Calculated properties

1. HgIn4Te3 (P2/c): r²SCAN+rVV10 B_0 40 GPa
2. Sc3CrB7 (Cmcm): r2SCAN meta-GGA B_0 192 GPa
3. EuHgSn (P63mc): r2SCAN meta-GGA B_0 48 GPa
4. CuNiSbS4 (Imma): r2SCAN meta-GGA B_0 86 GPa
5. Sr8Cr3RuO16 (I422): r²SCAN+U B_0 136 GPa
6. Ni5AlSb (P4/mmm): r2SCAN meta-GGA B_0 169 GPa
7. Ca2Ni4RhGe3 (P-4m2): r2SCAN meta-GGA B_0 115 GPa
8. Na4CoAuO5 (Cmcm): r²SCAN+U B_0 70 GPa
9. Mg3Cu2Al (Fd-3m): r2SCAN meta-GGA B_0 73 GPa
10. SmBi2O4Cl (P4/mmm): r2SCAN meta-GGA B_0 75 GPa
11. LiAuI4 (P21/c): r²SCAN+rVV10 B_0 17 GPa
12. Zr2IrAs (P21/m): r2SCAN meta-GGA B_0 151 GPa
13. Ba4Ti11O26 (P1): r2SCAN meta-GGA B_0 119 GPa
14. C8H10O8P2U (P21/c): r²SCAN+rVV10 B_0 20 GPa
15. SrMg8Zn4 (I4/mmm): r2SCAN meta-GGA B_0 46 GPa
16. MgGaVO4 (P4122): r²SCAN+U B_0 193 GPa
17. Y2RhIrB2N2 (P-4m2): r2SCAN meta-GGA B_0 212 GPa
18. cubic RbClO4 (F-43m): r2SCAN meta-GGA B_0 16 GPa [observed: RbClO4 (Pnma): bulk modulus = 17.1 GPa]
19. Sr3PdIn3Ge2 (P-62m): r2SCAN meta-GGA B_0 51 GPa
20. Ta4SnB3 (P63/mmc): r2SCAN meta-GGA B_0 211 GPa
21. Li2GeTeO6 (R3): r2SCAN meta-GGA B_0 92 GPa
22. Pr2NiO4 (I4/mmm): r²SCAN+U B_0 167 GPa
23. C10H7N3O5Zn (Cc): r²SCAN+rVV10 B_0 33 GPa
24. MgPdCuGa (F-43m): r2SCAN meta-GGA B_0 119 GPa